Cu$_{2}$Al$_{2}$S$_{3}$Te (C2), +2.25% biaxial strain in the (100) plane by r2SCAN → lowest optical phonon at the zone centre (negative if imaginary) 69.64 cm⁻¹, mean electronic relative permittivity 6.714, long-wavelength refractive index (mean over directions) 2.591
Ta$_{2}$MoN$_{3}$ (tantalum molybdenum nitride) (R32) by TPSS → theoretical band gap 0.00 eV
Mg$_{4}$NbSO$_{4}$ (I4/m) by r2SCAN → volume 11.3 Å³ per atom
mercury peroxide (HgO$_{2}$) (Pa-3) by HSE06 (remark: doubtful) → theoretical band gap 0.88 eV